Calculated properties

Q: What does r2SCAN give for Ag5La4Y in P4/mmm?
A: The DOS at E_F is 0.74 per eV per atom.

Task: estimate the r2SCAN result for Zr2Fe2Rh2GaAl in P-4m2.
Answer: DOS at E_F 0.38 per eV per atom

Task: estimate the r2SCAN result for B4Ni2Ta in Immm.
Answer: DOS at E_F 0.38 per eV per atom

Task: estimate the r2SCAN result for SrAlGe3 in I4mm.
Answer: DOS at E_F 0.28 per eV per atom